Calculated properties

According to r2SCAN-D4//ωB97X-D3(BJ), the gas-phase dissociative electron attachment e⁻ + BCl2(Me-amd) → BCl(Me-amd)⁻ + Cl (Me-amd: N,N'-dimethylacetamidinato) (remark: not checked against measurements) has a thermochemical threshold at 0 K of 3.98 eV.

At the ωB97M-V//ωB97X-D3(BJ) level, the reaction GaFI₂(g) + e⁻ → GaI₂(g) + F⁻(g) (remark: not checked against measurements) shows a thermochemical threshold at 0 K of 1.69 eV.